Simulation summary

Crystal & Symmetry & Theory & Result \\
\hline
TaNbFe4 & F-43m & r2SCAN & elastic constant C$_{11}$ 293 GPa; elastic constant C$_{12}$ 137 GPa; elastic constant C$_{44}$ 110 GPa \\
tetragonal Sc$_{12}$HfAl$_3$ & P4/mmm & r2SCAN & J$_s$ 0.095 T; spin polarization ratio at the Fermi level -14 % \\
tetragonal Sr$_2$AgIn$_8$ & P4/mmm & r2SCAN & average volume of strontium atoms by Bader partitioning 19.2 Å³; average volume of silver atoms by Bader partitioning 22.4 Å³; average volume of indium atoms by Bader partitioning 29.5 Å³ \\
tetragonal Ca$_2$NiIn$_8$ & P4/mmm & r2SCAN & ρ × λ (worst axis) 19.7 ×10⁻¹⁶ Ω m² \\